First-principles data

According to DFT-r2SCAN, the Σ59 (3 3 10)[1-10] symmetric tilt grain boundary in bcc Nb has a nearest-neighbor Nb-Nb distance (shortest) of 2.44 Å.
At the rev-vdW-DF2 level, Ti3P-type Nb3Si in P42/n shows a nearest-neighbor Nb-Nb distance of 2.618 Å and a shortest Nb-Si interatomic distance of 2.579 Å.